[PBEsol+DMFT] Lu2MnCo2 (space group Immm): largest long-lived d-shell local moment in the paramagnetic state = 2.571 Bohr magnetons, maximum instantaneous local moment of a d shell = 3.009 Bohr magnetons
[GGA-PBEsol] Ge3Si5 (space group P-4m2), biaxially strained by +2.4% in the (110) plane (remark: doubtful: the gap is so narrow that the bands may be crossed or inverted): computed smallest direct gap = 0.457 eV